When ZnGeTeO6 [P312] is calculated with RPA@r2SCAN, the E_form is -1.51 eV per atom. When Ti3WAu2 [P4/mmm] is calculated with r²SCAN, the E_form is -0.33 eV per atom. We ran optB88-vdW on Bi1 Br6 Li2 Tl1 [R-3] and found that its E_form is -1.37 eV per atom. When Ti3VC4 [Pm-3m] is calculated with r²SCAN, the E_form is -0.93 eV per atom.